Relaxed structures from a DFT study of Cu on W's site at the ⟨100⟩ edge dislocation in W (Im-3m)

They can include metastable forms and reference structures, such as a clean host or a free molecule. Learned potentials proposed many of the starting structures, and made any amorphous part.

The defect in the dipole's cell (CuW587), relaxed in PBEsol with the first 380 atoms held:
588
Lattice="33.445 0 0 0.0809 31.2054 2.2307 0 0 8.9226" pbc="T T T"
W 2.45 0.112 2.232
W 15.821 0.064 2.232
W 5.795 0.27 2.232
W 12.425 0.322 2.232
W 9.115 0.389 2.233
W 24.232 1.835 2.231
W 20.968 1.888 2.232
W 27.504 1.912 2.231
W 30.802 2.045 2.232
W 17.658 2.068 2.232
W 0.664 2.185 2.232
W 3.999 2.333 2.232
W 14.274 2.309 2.232
W 7.396 2.539 2.232
W 10.779 2.627 2.232
W 22.636 4.068 2.231
W 25.859 4.076 2.231
W 19.402 4.161 2.232
W 29.096 4.163 2.231
W 16.137 4.323 2.232
W 32.348 4.284 2.231
W 2.171 4.414 2.232
W 12.809 4.541 2.233
W 5.481 4.56 2.232
W 8.957 4.834 2.232
W 21.084 6.326 2.231
W 24.266 6.288 2.231
W 27.449 6.329 2.231
W 17.896 6.437 2.232
W 30.641 6.422 2.231
W 0.392 6.541 2.232
W 14.69 6.59 2.232
W 3.595 6.667 2.232
W 11.393 6.681 2.233
W 6.807 6.814 2.232
W 22.718 8.534 2.231
W 25.854 8.534 2.232
W 19.59 8.608 2.232
W 28.993 8.598 2.231
W 16.487 8.743 2.232
W 32.126 8.707 2.232
W 1.792 8.837 2.232
W 13.454 8.913 2.232
W 4.85 8.987 2.232
W 7.802 9.185 2.233
W 10.563 9.183 2.232
W 21.205 10.814 2.231
W 24.3 10.77 2.231
W 27.401 10.803 2.231
W 18.135 10.932 2.232
W 30.495 10.9 2.231
W 0.12 11.032 2.232
W 15.109 11.109 2.232
W 3.159 11.185 2.232
W 12.132 11.34 2.232
W 6.156 11.366 2.233
W 9.147 11.52 2.232
W 31.969 13.237 2.232
W 1.557 13.392 2.232
W 13.679 13.516 2.232
W 4.576 13.559 2.232
W 7.603 13.698 2.233
W 10.657 13.694 2.232
W 33.437 15.603 2.232
W 3.022 15.76 2.233
W 6.063 15.893 2.233
W 9.124 15.944 2.233
W 12.184 15.875 2.233
W 1.46 17.969 2.232
W 4.512 18.101 2.233
W 7.584 18.179 2.233
W 10.661 18.172 2.233
W 2.935 20.306 2.233
W 6.028 20.403 2.233
W 9.13 20.437 2.233
W 1.303 22.499 2.233
W 4.436 22.608 2.233
W 7.576 22.673 2.232
W 10.712 22.672 2.233
W 2.789 24.784 2.233
W 5.981 24.877 2.233
W 9.164 24.918 2.233
W 1.082 26.922 2.233
W 4.334 27.044 2.233
W 7.571 27.131 2.233
W 10.794 27.138 2.233
W 32.765 29.021 2.232
W 2.628 29.161 2.232
W 5.926 29.295 2.233
W 12.462 29.318 2.232
W 9.198 29.371 2.233
W 30.98 31.095 2.232
W 0.782 0.036 4.463
W 4.119 0.189 4.463
W 14.101 0.205 4.463
W 7.46 0.346 4.463
W 10.766 0.388 4.463
W 22.601 1.844 4.462
W 25.863 1.861 4.462
W 19.317 1.969 4.462
W 29.15 1.976 4.462
W 32.454 2.115 4.462
W 15.971 2.182 4.463
W 2.324 2.257 4.463
W 5.684 2.424 4.463
W 12.457 2.529 4.462
W 9.075 2.605 4.463
W 21.022 4.102 4.462
W 24.245 4.059 4.462
W 27.475 4.113 4.462
W 17.77 4.238 4.462
W 30.719 4.221 4.462
W 0.532 4.348 4.462
W 14.488 4.428 4.463
W 3.808 4.481 4.462
W 7.179 4.674 4.463
W 10.594 4.912 4.462
W 22.674 6.297 4.462
W 25.855 6.3 4.462
W 19.489 6.374 4.462
W 29.042 6.37 4.462
W 16.29 6.512 4.463
W 32.237 6.48 4.462
W 1.988 6.603 4.462
W 5.187 6.731 4.463
W 13.061 6.655 4.463
W 8.479 6.904 4.462
W 24.284 8.525 4.462
W 21.151 8.563 4.462
W 27.423 8.559 4.462
W 30.56 8.65 4.462
W 18.032 8.67 4.462
W 0.24 8.77 4.463
W 14.951 8.826 4.463
W 3.329 8.908 4.463
W 11.968 9.009 4.462
W 6.335 9.067 4.464
W 9.197 9.36 4.463
W 22.75 10.782 4.462
W 25.85 10.777 4.462
W 28.95 10.845 4.462
W 19.666 10.865 4.462
W 16.614 11.014 4.463
W 32.033 10.962 4.462
W 1.644 11.107 4.463
W 13.614 11.212 4.463
W 4.661 11.273 4.463
W 7.637 11.475 4.463
W 10.658 11.481 4.463
W 30.446 13.166 4.462
W 0.043 13.313 4.463
W 15.179 13.408 4.463
W 3.068 13.475 4.463
W 6.085 13.639 4.463
W 12.176 13.619 4.463
W 9.13 13.722 4.463
W 31.923 15.524 4.463
W 1.507 15.683 4.463
W 4.54 15.831 4.463
W 13.7 15.797 4.463
W 7.59 15.933 4.464
W 10.656 15.926 4.463
W 33.387 17.894 4.463
W 2.984 18.04 4.463
W 12.194 18.133 4.463
W 6.046 18.15 4.464
W 9.123 18.187 4.464
W 1.396 20.244 4.463
W 4.48 20.361 4.463
W 7.579 20.429 4.463
W 10.68 20.424 4.464
W 2.869 22.557 4.463
W 6.007 22.647 4.463
W 9.146 22.681 4.463
W 1.193 24.726 4.463
W 4.387 24.836 4.464
W 7.574 24.906 4.463
W 10.756 24.91 4.463
W 32.898 26.858 4.463
W 2.711 26.986 4.463
W 5.955 27.093 4.463
W 9.185 27.148 4.463
W 12.408 27.104 4.463
W 0.975 29.091 4.463
W 4.28 29.231 4.463
W 14.113 29.237 4.463
W 7.566 29.345 4.463
W 10.829 29.363 4.463
W 29.31 31.017 4.463
W 32.647 31.17 4.463
W 2.45 0.112 6.693
W 15.821 0.064 6.694
W 5.795 0.27 6.694
W 12.425 0.322 6.694
W 9.115 0.389 6.694
W 24.232 1.835 6.693
W 20.968 1.888 6.693
W 27.504 1.912 6.693
W 30.802 2.045 6.693
W 17.658 2.068 6.693
W 0.664 2.185 6.693
W 3.999 2.333 6.693
W 14.274 2.309 6.694
W 7.396 2.539 6.694
W 10.779 2.627 6.694
W 22.636 4.068 6.693
W 25.859 4.076 6.693
W 19.402 4.161 6.693
W 29.096 4.163 6.693
W 16.137 4.323 6.693
W 32.348 4.284 6.693
W 2.171 4.414 6.693
W 12.809 4.541 6.694
W 5.481 4.56 6.694
W 8.957 4.834 6.694
W 21.084 6.326 6.693
W 24.266 6.288 6.693
W 27.449 6.329 6.693
W 17.896 6.437 6.693
W 30.641 6.422 6.693
W 0.392 6.541 6.693
W 14.69 6.59 6.693
W 3.595 6.667 6.693
W 11.393 6.681 6.694
W 6.807 6.814 6.693
W 22.718 8.534 6.693
W 25.854 8.534 6.693
W 19.59 8.608 6.693
W 28.993 8.598 6.693
W 16.487 8.743 6.693
W 32.126 8.707 6.693
W 1.792 8.837 6.693
W 13.454 8.913 6.693
W 4.85 8.987 6.694
W 7.802 9.185 6.694
W 10.563 9.183 6.694
W 21.205 10.814 6.693
W 24.3 10.77 6.692
W 27.401 10.803 6.693
W 18.135 10.932 6.693
W 30.495 10.9 6.693
W 0.12 11.032 6.693
W 15.109 11.109 6.693
W 3.159 11.185 6.693
W 12.132 11.34 6.693
W 6.156 11.366 6.694
W 9.147 11.52 6.694
W 31.969 13.237 6.693
W 1.557 13.392 6.693
W 13.679 13.516 6.694
W 4.576 13.559 6.694
W 7.603 13.698 6.694
W 10.657 13.694 6.694
W 33.437 15.603 6.694
W 3.022 15.76 6.694
W 6.063 15.893 6.694
W 9.124 15.944 6.694
W 12.184 15.875 6.694
W 1.46 17.969 6.694
W 4.512 18.101 6.694
W 7.584 18.179 6.694
W 10.661 18.172 6.694
W 2.935 20.306 6.694
W 6.028 20.403 6.694
W 9.13 20.437 6.694
W 1.303 22.499 6.694
W 4.436 22.608 6.694
W 7.576 22.673 6.694
W 10.712 22.672 6.694
W 2.789 24.784 6.694
W 5.981 24.877 6.694
W 9.164 24.918 6.694
W 1.082 26.922 6.694
W 4.334 27.044 6.694
W 7.571 27.131 6.694
W 10.794 27.138 6.694
W 32.765 29.021 6.693
W 2.628 29.161 6.694
W 5.926 29.295 6.694
W 12.462 29.318 6.694
W 9.198 29.371 6.694
W 30.98 31.095 6.693
W 0.782 0.036 8.924
W 4.119 0.189 8.924
W 14.101 0.205 8.925
W 7.46 0.346 8.925
W 10.766 0.388 8.925
W 22.601 1.844 8.924
W 25.863 1.861 8.924
W 19.317 1.969 8.924
W 29.15 1.976 8.924
W 32.454 2.115 8.924
W 15.971 2.182 8.924
W 2.324 2.257 8.924
W 5.684 2.424 8.925
W 12.457 2.529 8.924
W 9.075 2.605 8.925
W 21.022 4.102 8.924
W 24.245 4.059 8.924
W 27.475 4.113 8.924
W 17.77 4.238 8.924
W 30.719 4.221 8.924
W 0.532 4.348 8.924
W 14.488 4.428 8.925
W 3.808 4.481 8.924
W 7.179 4.674 8.924
W 10.594 4.912 8.924
W 22.674 6.297 8.924
W 25.855 6.3 8.924
W 19.489 6.374 8.924
W 29.042 6.37 8.923
W 16.29 6.512 8.924
W 32.237 6.48 8.924
W 1.988 6.603 8.924
W 5.187 6.731 8.925
W 13.061 6.655 8.925
W 8.479 6.904 8.924
W 24.284 8.525 8.924
W 21.151 8.563 8.924
W 27.423 8.559 8.924
W 30.56 8.65 8.924
W 18.032 8.67 8.924
W 0.24 8.77 8.924
W 14.951 8.826 8.924
W 3.329 8.908 8.924
W 11.968 9.009 8.924
W 6.335 9.067 8.925
W 9.196 9.36 8.925
W 22.75 10.782 8.924
W 25.85 10.777 8.924
W 28.95 10.845 8.924
W 19.666 10.865 8.924
W 16.614 11.014 8.925
W 32.033 10.962 8.924
W 1.644 11.107 8.925
W 13.614 11.212 8.924
W 4.661 11.273 8.925
W 7.637 11.475 8.925
W 10.658 11.481 8.925
W 30.446 13.166 8.924
W 0.043 13.313 8.925
W 15.179 13.408 8.924
W 3.068 13.475 8.924
W 6.085 13.639 8.925
W 12.176 13.619 8.925
W 9.13 13.722 8.925
W 31.923 15.524 8.924
W 1.507 15.683 8.924
W 4.54 15.831 8.924
W 13.7 15.797 8.924
W 7.59 15.933 8.924
W 10.656 15.926 8.924
W 33.387 17.894 8.923
W 2.984 18.04 8.924
W 12.194 18.133 8.924
W 6.046 18.15 8.924
W 9.123 18.187 8.924
W 1.396 20.244 8.924
W 4.48 20.361 8.924
W 7.579 20.429 8.924
W 10.68 20.424 8.924
W 2.869 22.557 8.924
W 6.007 22.647 8.924
W 9.146 22.681 8.924
W 1.193 24.726 8.924
W 4.387 24.836 8.924
W 7.574 24.906 8.924
W 10.756 24.91 8.924
W 32.898 26.858 8.924
W 2.711 26.986 8.924
W 5.955 27.093 8.924
W 9.185 27.148 8.924
W 12.408 27.104 8.924
W 0.975 29.091 8.924
W 4.28 29.231 8.924
W 14.113 29.237 8.924
W 7.566 29.345 8.924
W 10.829 29.363 8.924
W 29.31 31.017 8.923
W 32.647 31.17 8.924
W 22.772 13.033 2.231
W 25.849 13.03 2.231
W 19.71 13.129 2.232
W 28.917 13.111 2.231
W 16.682 13.303 2.232
W 21.246 15.322 2.231
W 24.31 15.262 2.231
W 27.367 15.323 2.231
W 18.217 15.495 2.232
W 30.406 15.454 2.232
W 15.207 15.702 2.232
W 22.776 17.495 2.231
W 25.821 17.524 2.231
W 19.749 17.671 2.231
W 28.842 17.664 2.231
W 31.866 17.821 2.232
W 16.748 17.899 2.232
W 13.721 18.075 2.232
W 24.258 19.714 2.231
W 21.297 19.818 2.232
W 27.234 19.878 2.231
W 30.248 20.034 2.232
W 18.325 20.093 2.232
W 33.301 20.177 2.232
W 15.299 20.279 2.232
W 12.227 20.395 2.232
Cu 22.784 21.93 2.231
W 25.486 22.086 2.23
W 28.52 22.235 2.232
W 20.075 22.262 2.232
W 31.616 22.372 2.232
W 16.979 22.46 2.232
W 13.852 22.601 2.232
W 22.155 24.389 2.231
W 26.59 24.412 2.232
W 29.821 24.54 2.232
W 18.783 24.596 2.232
W 33.033 24.665 2.232
W 15.556 24.768 2.232
W 12.353 24.882 2.232
W 24.349 26.361 2.231
W 20.75 26.585 2.232
W 27.948 26.648 2.232
W 31.254 26.791 2.232
W 17.337 26.869 2.232
W 14.042 27.043 2.232
W 22.645 28.611 2.232
W 26.012 28.659 2.232
W 19.207 28.867 2.232
W 29.432 28.875 2.232
W 15.789 29.13 2.232
W 24.316 30.822 2.231
W 21.002 30.895 2.232
W 27.631 30.933 2.232
W 17.619 31.131 2.232
W 24.145 21.914 4.429
W 24.31 13.019 4.461
W 21.237 13.07 4.462
W 27.385 13.062 4.462
W 18.192 13.208 4.462
W 22.777 15.274 4.463
W 25.842 15.28 4.461
W 19.727 15.398 4.461
W 28.889 15.385 4.462
W 16.712 15.6 4.463
W 24.299 17.489 4.462
W 21.254 17.566 4.464
W 27.333 17.59 4.46
W 30.353 17.743 4.462
W 18.251 17.791 4.46
W 15.239 17.996 4.462
W 22.767 19.705 4.452
W 25.76 19.77 4.46
W 19.815 19.969 4.459
W 28.744 19.952 4.459
W 31.773 20.105 4.462
W 16.819 20.191 4.46
W 13.766 20.345 4.463
W 21.479 22.139 4.475
W 27.032 22.16 4.456
W 30.073 22.305 4.462
W 18.503 22.369 4.459
W 33.18 22.437 4.462
W 15.412 22.539 4.462
W 12.284 22.646 4.462
W 24.952 24.349 4.476
W 20.419 24.501 4.458
W 28.223 24.48 4.461
W 31.434 24.603 4.463
W 17.17 24.689 4.46
W 13.953 24.835 4.462
W 22.713 26.371 4.471
W 26.256 26.553 4.462
W 29.618 26.726 4.462
W 19.008 26.755 4.458
W 15.684 26.964 4.462
W 24.338 28.599 4.463
W 20.959 28.696 4.458
W 27.747 28.786 4.46
W 17.484 29.011 4.461
W 31.106 28.95 4.462
W 22.661 30.832 4.462
W 25.968 30.859 4.463
W 19.325 31.003 4.461
W 22.772 13.031 6.693
W 25.849 13.03 6.693
W 19.71 13.129 6.693
W 28.918 13.109 6.693
W 16.682 13.301 6.693
W 21.247 15.322 6.693
W 24.309 15.263 6.692
W 27.367 15.325 6.692
W 18.218 15.496 6.693
W 30.405 15.453 6.693
W 15.208 15.701 6.693
W 22.774 17.508 6.693
W 25.823 17.522 6.692
W 19.746 17.671 6.693
W 28.843 17.664 6.693
W 31.866 17.82 6.693
W 16.745 17.899 6.693
W 13.72 18.074 6.693
W 24.275 19.696 6.693
W 21.285 19.824 6.693
W 27.248 19.865 6.692
W 30.254 20.03 6.693
W 18.322 20.088 6.693
W 33.303 20.176 6.693
W 15.298 20.276 6.693
W 12.227 20.395 6.693
W 22.845 21.934 6.693
W 25.589 22.058 6.691
W 28.554 22.228 6.693
W 19.968 22.27 6.693
W 31.625 22.371 6.693
W 16.949 22.459 6.693
W 13.847 22.602 6.693
W 22.051 24.439 6.693
W 26.608 24.411 6.693
W 29.823 24.54 6.693
W 18.77 24.605 6.693
W 33.033 24.665 6.694
W 15.555 24.77 6.693
W 12.353 24.882 6.694
W 24.353 26.361 6.692
W 20.696 26.628 6.693
W 27.951 26.654 6.693
W 31.256 26.792 6.693
W 17.327 26.874 6.693
W 14.04 27.045 6.693
W 22.638 28.614 6.693
W 26.014 28.658 6.693
W 19.188 28.882 6.693
W 29.433 28.875 6.693
W 15.786 29.132 6.694
W 24.315 30.822 6.693
W 21 30.895 6.693
W 27.632 30.933 6.693
W 17.614 31.134 6.693
W 24.31 13.019 8.924
W 21.237 13.07 8.924
W 27.385 13.062 8.923
W 18.192 13.208 8.924
W 22.777 15.274 8.923
W 25.842 15.28 8.924
W 19.727 15.398 8.925
W 28.888 15.385 8.923
W 16.712 15.6 8.923
W 24.3 17.489 8.923
W 21.254 17.567 8.921
W 27.333 17.59 8.925
W 30.353 17.743 8.924
W 18.25 17.791 8.926
W 15.239 17.996 8.924
W 22.766 19.705 8.933
W 25.76 19.77 8.924
W 19.815 19.969 8.927
W 28.744 19.952 8.927
W 31.773 20.105 8.924
W 16.819 20.191 8.926
W 13.767 20.345 8.924
W 21.478 22.138 8.913
W 27.031 22.16 8.928
W 30.073 22.305 8.924
W 18.503 22.369 8.928
W 33.181 22.437 8.925
W 15.412 22.539 8.925
W 12.284 22.646 8.925
W 24.953 24.349 8.911
W 20.419 24.5 8.929
W 28.223 24.48 8.924
W 31.434 24.603 8.924
W 17.171 24.689 8.926
W 13.953 24.835 8.924
W 22.715 26.37 8.917
W 26.256 26.553 8.924
W 29.618 26.726 8.924
W 19.008 26.755 8.928
W 15.684 26.964 8.925
W 24.338 28.599 8.923
W 20.959 28.696 8.929
W 27.746 28.786 8.925
W 17.484 29.012 8.925
W 31.106 28.95 8.924
W 22.661 30.832 8.924
W 25.968 30.859 8.923
W 19.325 31.002 8.925
W 24.144 21.915 8.955
